DFT results

Q: What does PBEsol give for the Au₄Sn₂Bi₃ (010) surface [No. 12] (4.2 Å film)?
A: The density of electronic states g(E) within roughly 0.2 eV on either side of the Fermi level is 0.563 states/eV per atom.

Task: estimate the HISS+SOC result for ZrTaN3 [Pnma].
Answer: computed E_g^dir 0.776 eV

Q: What does r²SCAN give for the (001) surface of SrCa4Ag2 [P21/m] (8.2 Å film) (remark: doubtful)?
A: The density of electronic states g(E) within roughly 0.2 eV on either side of the Fermi level is 0.676 states/eV per atom.

Task: estimate the PBEsol result for a neutral Zr vacancy (V_Zr) (site 5 of 5) in HfZr₅NbN₇ [No. 160] (42-atom cell).
Answer: density of electronic states g(E) within roughly 0.4 eV on either side of the Fermi level 0.322 states/eV per atom

Q: What does LDA give for a Te-on-As substitution (Te_As) in Ga₄P₂AsSb [No. 17] (1 in 4) (remark: doubtful: it includes the strain energy of another functional's geometry)?
A: The substitutional energy is 0.87 eV.

Q: What does HSE06 give for neutral Si on the C site (Si_C) (site 6 of 7) in Si₅C₇ [No. 25] (48-atom cell)?
A: The density of electronic states g(E) within roughly 0.4 eV on either side of the Fermi level is 0.095 states/eV per atom.

Task: estimate the r²SCAN result for HfPtSi₂ [No. 31].
Answer: mean atomic volume 15.4 Å3/atom

Q: What does TASK give for a S-on-Cl substitution (S_Cl) (site 2 of 2) in rubidium chloride (RbCl) [No. 160] (1 in 14) (remark: doubtful: differences from other cells or methods may come from unequal k-meshes, smearings or other settings)?
A: The highest spin moment of any atom is 0.538 μ_B.

Q: What does r²SCAN give for a Se-on-Te substitution (Se_Te) (site 3 of 6) in Sc₂Ge₃Te₆ [No. 8] (1 in 18)?
A: The density of electronic states g(E) within roughly 0.4 eV on either side of the Fermi level is 0.201 states/eV per atom.

Task: estimate the PET-OMat-S (machine-learned potential) result for Ca6Pt5Ag [Cmmm] (remark: without LO-TO splitting).
Answer: highest Γ-point phonon frequency 246 1/cm

Q: What does PBEsol give for Zn2AlIn3Si2N8 [C2] (remark: doubtful: it relaxed to a cell whose proportions differ from the given one's by over 8%)?
A: The mean atomic volume is 12.1 Å3/atom.

Q: What does rev-vdW-DF2 give for a neutral Pd interstitial in Ca2Pd3Sb4 [I4/mmm] (36-atom cell, from the pure elements) (remark: doubtful: it includes the strain energy of another functional's geometry)?
A: The energy of formation is 0.31 eV.